Ti2Pt2GeSi [Pmn21], -1% uniaxial strain along [010] | MACE-MPA-0 (machine-learned potential) | strain energy: 0.759 meV/atom | uniaxial stress (tension positive): -1.583 GPa
HfSiS [P4/nmm], under biaxial strain of +1% in the (001) plane | MACE-MPA-0 (machine-learned potential) | strain energy: 3.271 meV/atom | average in-plane stress (σxx + σyy)/2 (tensile > 0): 3.129 GPa
Hf₂Ni₂Sn [P4/mbm] | SevenNet-0 (machine-learned potential) | volume per atom: 16.9 Å³/atom
CdCuO₂ [P-4m2] | DFT-PBE | electronic DOS in a window of about ±0.2 eV centered on the Fermi energy: 0.264 states/eV per atom | mean Fermi speed: 4.514 10⁵ m/s | Voigt–Reuss–Hill shear modulus: 35.47 GPa | Hill-averaged Young's modulus: 97.02 GPa | elastic modulus C11: 244.9 GPa | elastic modulus C12: 194.9 GPa
WRu2Al [Fm-3m] | MACE-MPA-0 (machine-learned potential) (remark: without LO-TO splitting) | highest Γ-point phonon frequency: 303 1/cm
Au2C3I [R-3m] | DFT-PBEsol | ΔHf: 1.60 eV/atom
Cd₃HgSe₄ [P-43m] | DFT (LDA) (remark: without LO-TO splitting) | highest Γ-point phonon frequency: 192 1/cm
Pb₈S₇Se [P2/m] | DFT-r2SCAN | volume per atom: 27.0 Å³/atom